{"formula": "Mo(110)-(2×1) with 0.5 ML of O in threefold hollow sites", "case": "Mo atom (bonded to 5 Cl) of intact adsorbed MoCl5, 0.89 nm⁻² coverage", "xc": "r²SCAN on r²SCAN+rVV10 geometries", "remark": "partly dissociated, with a bond stretched by over 18%; at best metastable, as a reacted form is lower", "Bader atomic charge q(Mo) in the electronic ground state [e]": 1.79, "final-state partial charge on Mo from Bader analysis, including the charge of the core hole [e]": 1.46, "ground-state spin moment localized on Mo [Bohr magnetons]": 1.62, "Mo local spin moment in the core-ionized state [Bohr magnetons]": 2.43, "Bader electrons gained by the adsorbate upon core-hole creation (overestimates the charge transfer)": 1.14}